DFT-r2SCAN predicts that Bi$_\text{Zr}$ in SrZrGeO$_{5}$ (C2/c) (1 in every 4 substituted) has a substitution energy of 8.61 eV.

MS2 predicts that Sb substituting for Ge (next to 3 Ge and 1 Si) in GeSi3 (Pm) (1 in 8) (remark: doubtful: it includes the strain energy of another functional's geometry) has a substitution energy of 1.05 eV.

SG4 gives Cl substituting for Te (site 4 of 4) in Pb7SSe2Te4 (P1) (1 in 8) (remark: doubtful: it includes the strain energy of another functional's geometry) a substitution energy of -0.47 eV.

vdW-DF-C09 gives Ru substituting for Ta in Ba2BiTaO6 (C2/m) (1 in 4) (remark: doubtful: it includes the strain energy of another functional's geometry) a substitution energy of 7.43 eV.